Computed values

| Crystal | Symmetry | Case | Method | Remark | E_f [eV] |
|---|---|---|---|---|---|
| Ti4HfN5 | R-3m | neutral N vacancy (V(N)) (site 1 of 3), 40-site supercell, all Δμ = 0 relative to the elemental phases | r²SCAN+SOC | doubtful: it includes the strain energy of another functional's geometry | 3.22 |
| Sn3Ge3N8 | Pm | neutral Sn on the Ge site (Sn(Ge)) (site 3 of 3), 28-site supercell, all Δμ = 0 relative to the elemental phases | DFT-PBEsol | - | 0.74 |
| ZrHfO3Te | - | neutral O vacancy (V(O)) (site 3 of 3) in a sheet, 24-site supercell, all Δμ = 0 relative to the elemental phases | WC | doubtful: it includes the strain energy of another functional's geometry | 6.90 |
| Mo2W2Se7Te | Pm | neutral Se vacancy (V(Se)) (site 6 of 7), 24-site supercell, all Δμ = 0 relative to the elemental phases | DFT-PBE | doubtful: it includes the strain energy of another functional's geometry | 2.65 |